{"compound": "Sn at the (10-13)[1-210] symmetric tilt grain boundary of hcp Ru", "system": "Ru substitutional site, 3.6 Å off the boundary plane, 1 solute/0.67 nm²", "method": "r²SCAN", "remark": "this method missed its lab check", "dopant or impurity segregation energy, bulk Ru substitutional site as zero (negative if trapped) [eV]": -0.06}